Calculated properties

compound; symmetry; method; remark; energy of formation [eV/atom]; experimental value
BaSrGa2Ge2; #99; r2SCAN meta-GGA; -; -0.43; -
Nb8Ga; Fmmm; SevenNet-l3i5 (machine-learned potential); -; -0.01; -
TaNbSiC3; #156; RPA@PBEsol; doubtful: it includes the strain energy of another functional's geometry; 0.07; -
AlGa3N3P; Cm; HSE06 hybrid DFT; -; -0.49; -
In2GaP3; #156; DFT-LDA; -; -0.25; -
Sc3N2; #164; r2SCAN meta-GGA; -; -1.77; -
Sr2PtH4; I4/mmm; DFT (PBEsol); -; -0.62; -
NaAgIn2S2Te2; #5; DFT (PBEsol); -; -0.49; -
AgCu2Pt; #187; optB88-vdW; doubtful: it includes the strain energy of another functional's geometry; 0.02; -
Ru3Zn; #123; SCAN+rVV10; -; 0.11; -
Al4P2AsSb; #38; PET-OMAD-S (machine-learned potential); -; -0.38; -
CrFePt2Pd2Cu2; #21; DFT (PBEsol); not the ground state; -0.13; -
TiVInC; #187; BLYP; -; -0.52; -
SnSi5; #44; WC; doubtful: it includes the strain energy of another functional's geometry; 0.07; -
SnGeSi2O8; #35; r2SCAN meta-GGA; -; -2.27; -
MgHgZn2Te4; #156; PET-OMat-S (machine-learned potential); -; -0.48; -
CuPt; #51; WC; doubtful: it includes the strain energy of another functional's geometry; -0.08; -
BiAlTe3; #11; DFT (PBEsol); -; -0.27; -
InGaAl2N3Sb; #6; OFR2; -; -0.47; -
Ba4As9P3; #1; HSE06 hybrid DFT; -; -0.73; -
SeO2; Ima2; r2SCAN meta-GGA; doubtful: it relaxed to a cell whose proportions differ from the given one's by over 8%; -0.67; SeO2 (P42/mbc): formation enthalpy -53.9 kcal/mol (298 K)
Lu3ScB8; #191; r2SCAN+SOC; -; -0.81; -
cubic double perovskite Ba2ScTaO6; -; WC; doubtful: it includes the strain energy of another functional's geometry; -3.28; -
Mg2LaAg2; I4/mmm; r2SCAN+SOC; -; -0.24; -